orthorhombic TaW₃Mo₂ in Amm2, #38 | PBE (remark: doubtful: it includes the strain energy of another functional's geometry) | energy of mixing from W2Mo and Ta2Mo in the Fmmm structure -47.42 meV/atom